fluorinated monoclinic HfO<sub>2</sub>(-111) with 18.3 × 10¹⁴ F atoms/cm², one impact of a neutral 15 eV Ar atom, incident along the normal, aimed at a point 0.1 Å from the middle of the widest gap between the top atoms, on a line that passes 1.73 Å from F 1.0 Å above the top and 1.85 Å from F 0.3 Å above the top, slab at 0 K by r2SCAN molecular dynamics (remark: not checked against measurements; one trajectory, not a mean) → number of the slab's bonds left broken (between the atoms that remain, after relaxing) 1, number of new bonds in the slab (between the atoms that remain, after relaxing) 0.00